Simulation summary

crystal & space group & case & theory & remark & result \\
\hline
SnAg$_{2}$TeS$_{2}$ & Imm2 & (010) facet & HSE06, as a correction to r2SCAN+rVV10 & - & ionisation potential at the HSE06 level 5.68 eV; EA (HSE06) 4.74 eV \\
NbRaO$_{2}$N & P4/mmm & (201) facet & HSE06, as a correction to r2SCAN+rVV10 & about 0.8 eV more on a face of like energy & ionisation potential at the HSE06 level 4.48 eV; HSE06 electron affinity of the most stable surface 3.46 eV \\
Bi$_{2}$Se$_{2}$S & R-3m & (0001) facet, against: InP & HSE06, as a correction to r2SCAN+rVV10 & - & ionisation potential at the HSE06 level 5.74 eV; EA (HSE06) 5.08 eV \\
AlCdSbTe & Pmn2$_{1}$ & (010) facet & HSE06, as a correction to r2SCAN+rVV10 & - & ionisation potential at the HSE06 level 5.14 eV; HSE06 electron affinity of the most stable surface 3.09 eV \\
Zn$_{2}$MgTe$_{3}$ & Cc & (010) facet & HSE06, as a correction to r2SCAN+rVV10 & - & ionisation potential at the HSE06 level 5.90 eV; HSE06 electron affinity of the most stable surface 3.31 eV \\
Ag2SnSeS2 & Cmc21 & (100) surface & HSE06, as a correction to r2SCAN+rVV10 & - & ionisation potential at the HSE06 level 5.84 eV; HSE06 electron affinity of the most stable surface 4.70 eV \\
RbInTe2 & I4/mcm & (110) surface & HSE06, as a correction to r2SCAN+rVV10 & about 2.2 eV more on a face of like energy & ionisation potential at the HSE06 level 3.55 eV; HSE06 electron affinity of the most stable surface 1.72 eV \\
RbCrV2O7 & P2/c & (100) surface & HSE06, as a correction to r2SCAN+rVV10 & - & ionisation potential at the HSE06 level 4.79 eV; HSE06 electron affinity of the most stable surface 1.73 eV \\